First-principles data

Compound	Space group	Theory	Remark	Energy relative to the composition-weighted average of MgCoSb and MgPtSb in their F-43m forms [meV per atom]
cubic Mg₄CoPt₃Sb₄	P-43m	LDA	doubtful: it includes the strain energy of another functional's geometry	-6.826